First-principles data

| Crystal | System | Functional | Ge-H distance at the transition state (a bond that the reaction forms) [Å] | Ge-Ge distance at the transition state (a bond that the reaction breaks) [Å] | Lower bound on the transition state's imaginary frequency [cm-1] |
|---|---|---|---|---|---|
| Ge(111) with one H bonded to every outermost Ge atom | etch step (*Ge)GeH2Cl + H(g) → *Ge• + GeH3Cl(g) (H• breaking the last Ge-Ge back bond), 1.25 nm² supercell | r2SCAN+rVV10 | 2.00 | 2.48 | 432 |